Calculated properties

PBE+U gives rhombohedral SrAs2V2O8 in R-3 an a-axis length of 5.086 Å and a cell parameter along the c axis of 23.08 Å.
PBE predicts that tetragonal Pb2TiNbO6 in P4/mmm (under 10 GPa) has an a-axis length of 5.590 Å, a cell parameter along the c axis of 3.975 Å, a ρ_calc of 8.705 g cm⁻³, a mean NN distance of 2.137 Å, a shortest Pb nearest-neighbour distance of 2.795 Å and a first-shell Pb bond distance (max.) of 2.803 Å.
PBE gives Li2ZnOSe in P4/mmm an a-axis length of 3.975 Å, a cell parameter along the c axis of 4.081 Å, a ρ_calc of 4.486 g cm⁻³, a mean NN distance of 2.163 Å, a shortest Li nearest-neighbour distance of 1.988 Å and a first-shell Li bond distance (max.) of 1.988 Å.
PBE predicts that monoclinic YLuTa2O8 in P2 has an a-axis length of 5.100 Å, a b-axis lattice constant of 5.581 Å, a cell parameter along the c axis of 5.283 Å, a ρ_calc of 8.365 g cm⁻³, a mean NN distance of 1.986 Å and a lattice parameter β (conventional cell) of 95.65 deg.
PBE predicts that orthorhombic TmSm2Fe2Si3 in Cmcm has an a-axis length of 4.080 Å, a b-axis lattice constant of 10.90 Å and a cell parameter along the c axis of 13.60 Å.
r2SCAN gives orthorhombic TiNbSi4 in Pmma (ε_biax = -1.5% in the (001) plane) an a-axis length of 3.520 Å, a b-axis lattice constant of 3.478 Å, a cell parameter along the c axis of 13.98 Å, a ρ_calc of 4.912 g cm⁻³, a mean NN distance of 2.473 Å and a shortest Si nearest-neighbour distance of 2.365 Å.
When SiO2 (P6222) is measured, a = 4.999, c = 5.457 Å (high quartz, high-temperature form) and the density is 2533 kg/m³ (β-quartz, high-temperature phase). PBEsol gives hexagonal silicon dioxide in P6222 an a-axis length of 5.083 Å, a cell parameter along the c axis of 5.563 Å, a ρ_calc of 2.404 g cm⁻³, a mean NN distance of 1.617 Å, a shortest O nearest-neighbour distance of 1.617 Å and a first-shell O bond distance (max.) of 1.617 Å.
Experiment gives Bi4Sb (R-3m) a density of 9.227 g/cm³ (285.25 K, specific gravity of Bi-Sb alloy). PBE gives Bi4Sb in I4/mmm an a-axis length of 3.939 Å, a cell parameter along the c axis of 19.84 Å, a ρ_calc of 10.34 g cm⁻³ and a mean NN distance of 3.356 Å.
PBEsol predicts that rhombohedral ScInN2 in R-3m (under 4 GPa) has an a-axis length of 3.232 Å, a cell parameter along the c axis of 15.46 Å, a ρ_calc of 6.691 g cm⁻³, a mean NN distance of 2.249 Å, a shortest In nearest-neighbour distance of 2.306 Å and a first-shell In bond distance (max.) of 2.306 Å.
PBE+U gives monoclinic Sr2CoNi2F10 in C2/m an a-axis length of 18.27 Å, a b-axis lattice constant of 5.938 Å, a cell parameter along the c axis of 7.658 Å and a lattice parameter β (conventional cell) of 110.3 deg.
PBEsol predicts that Hf2TiSnO8 in Immm (-0.75% uniaxial strain along [010]) has an a-axis length of 6.320 Å, a b-axis lattice constant of 6.636 Å, a cell parameter along the c axis of 6.737 Å, a ρ_calc of 7.658 g cm⁻³, a mean NN distance of 2.002 Å and a shortest Hf nearest-neighbour distance of 2.056 Å.
When Ti3Sn (P63/mmc) is measured, the density is 6 g/cm³. PBEsol predicts that Ti3Sn in Pm-3m has an a-axis length of 4.111 Å, a ρ_calc of 6.271 g cm⁻³ and a mean NN distance of 2.907 Å.
r2SCAN+D3(BJ) gives NbMoS4 in P-3m1 (-1.6% biaxial strain in the (0001) plane) an a-axis length of 3.198 Å, a cell parameter along the c axis of 24.55 Å, a ρ_calc of 4.844 g cm⁻³, a mean NN distance of 2.423 Å, a shortest S nearest-neighbour distance of 2.406 Å and a first-shell S bond distance (max.) of 2.441 Å.
PBEsol predicts that tetragonal WSO6 in I4/mmm (under 7.5 GPa) has an a-axis length of 4.912 Å, a cell parameter along the c axis of 14.08 Å, a ρ_calc of 6.096 g cm⁻³ and a mean NN distance of 1.656 Å.
PBEsol predicts that rhombohedral Ni4GeSi3 in R3 (ε_biax = -1% in the (11-20) plane) has an a-axis length of 6.330 Å, a cell parameter along the c axis of 7.818 Å, a ρ_calc of 7.118 g cm⁻³, a mean NN distance of 2.353 Å, a shortest Si nearest-neighbour distance of 2.324 Å and a first-shell Si bond distance (max.) of 2.827 Å.
PBEsol gives tetragonal GaAl2Sb3 in I-4m2 an a-axis length of 4.355 Å, a cell parameter along the c axis of 18.40 Å, a ρ_calc of 4.652 g cm⁻³, a mean NN distance of 2.661 Å, a shortest Al nearest-neighbour distance of 2.667 Å and a first-shell Al bond distance (max.) of 2.669 Å.
PBEsol predicts that rhombohedral AlIn3NSb3 in R3m has an a-axis length of 8.485 Å, a cell parameter along the c axis of 10.40 Å, a ρ_calc of 5.769 g cm⁻³, a mean NN distance of 2.326 Å, a shortest In nearest-neighbour distance of 2.267 Å and a first-shell In bond distance (max.) of 2.267 Å.
PBE gives tetragonal Cd2SSe in P-4m2 (ε_biax = -1.2% in the (001) plane) an a-axis length of 4.226 Å, a cell parameter along the c axis of 6.150 Å, a ρ_calc of 5.078 g cm⁻³, a mean NN distance of 2.593 Å, a shortest Cd nearest-neighbour distance of 2.571 Å and a first-shell Cd bond distance (max.) of 2.656 Å.
PBE gives orthorhombic NbWCN in Pmm2 an a-axis length of 2.863 Å, a b-axis lattice constant of 2.947 Å, a cell parameter along the c axis of 5.119 Å, a ρ_calc of 11.64 g cm⁻³, a mean NN distance of 2.198 Å and a shortest Nb nearest-neighbour distance of 2.247 Å.
r2SCAN predicts that tetragonal Ta2VC3 in I4/mmm has an a-axis length of 3.098 Å, a cell parameter along the c axis of 13.22 Å, a ρ_calc of 11.74 g cm⁻³, a mean NN distance of 2.147 Å, a shortest C nearest-neighbour distance of 2.112 Å and a first-shell C bond distance (max.) of 2.317 Å.
PBE predicts that monoclinic PdNi3Si4 in Pm (ε_biax = +0.75% in the (100) plane) has an a-axis length of 5.281 Å, a b-axis lattice constant of 3.397 Å, a cell parameter along the c axis of 5.831 Å, a ρ_calc of 6.268 g cm⁻³, a mean NN distance of 2.328 Å and a shortest Si nearest-neighbour distance of 2.262 Å.
PBEsol gives monoclinic ZrTi2PtSi4 in Pm an a-axis length of 4.942 Å, a b-axis lattice constant of 3.708 Å, a cell parameter along the c axis of 6.709 Å, a ρ_calc of 6.680 g cm⁻³, a mean NN distance of 2.479 Å and a lattice parameter β (conventional cell) of 91.09 deg.
PBE+D3(BJ) predicts that rhombohedral Sc2Cl3Br3 in R3 has an a-axis length of 6.513 Å, a cell parameter along the c axis of 18.26 Å, a ρ_calc of 3.237 g cm⁻³ and a mean NN distance of 2.551 Å.
r2SCAN gives orthorhombic SrCaRu2O6 in Imm2 (under uniaxial strain of +0.75% in the [100] direction) an a-axis length of 5.538 Å, a b-axis lattice constant of 7.733 Å, a cell parameter along the c axis of 5.555 Å, a ρ_calc of 5.944 g cm⁻³, a mean NN distance of 2.065 Å and a shortest Ru nearest-neighbour distance of 1.973 Å.
PBEsol gives TiMoN2 in C2/m an a-axis length of 9.812 Å, a b-axis lattice constant of 5.657 Å, a cell parameter along the c axis of 5.537 Å, a ρ_calc of 7.427 g cm⁻³, a mean NN distance of 2.128 Å and a lattice parameter β (conventional cell) of 90.01 deg.
PBE gives Sr2PbMgNb2O9 in P-3m1 (at 10 GPa) an a-axis length of 5.603 Å, a cell parameter along the c axis of 6.863 Å, a ρ_calc of 6.555 g cm⁻³, a mean NN distance of 2.116 Å, a shortest Mg nearest-neighbour distance of 2.001 Å and a first-shell Mg bond distance (max.) of 2.001 Å.
PBE+U predicts that trigonal TlInVO4 in P-3m1 has an a-axis length of 6.008 Å and a cell parameter along the c axis of 7.660 Å.
PBE predicts that monoclinic La2YLuO6 in Pm (ε_biax = +1.6% in the (100) plane) has an a-axis length of 5.860 Å, a b-axis lattice constant of 3.844 Å, a cell parameter along the c axis of 6.758 Å, a ρ_calc of 6.957 g cm⁻³, a mean NN distance of 2.287 Å and a shortest Lu nearest-neighbour distance of 2.218 Å.
r2SCAN predicts that IrMoO5 in Amm2 (-1.6% biaxial strain in the (001) plane) has an a-axis length of 3.703 Å, a b-axis lattice constant of 3.859 Å, a cell parameter along the c axis of 12.47 Å, a ρ_calc of 6.861 g cm⁻³, a mean NN distance of 1.865 Å and a shortest Ir nearest-neighbour distance of 1.851 Å.
PBE+U gives YCo2F8 in I-42m an a-axis length of 4.872 Å and a cell parameter along the c axis of 11.31 Å.
PBE predicts that trigonal MnTiAsSb in P3m1 has an a-axis length of 3.744 Å, a cell parameter along the c axis of 6.211 Å, a ρ_calc of 6.594 g cm⁻³ and a mean NN distance of 2.598 Å.
r2SCAN predicts that rhombohedral CoPdSi4 in R-3m (under uniaxial strain of -3% in the [0001] direction) has an a-axis length of 3.887 Å, a cell parameter along the c axis of 38.42 Å, a ρ_calc of 5.503 g cm⁻³, a mean NN distance of 2.315 Å, a shortest Co nearest-neighbour distance of 2.209 Å and a first-shell Co bond distance (max.) of 2.361 Å.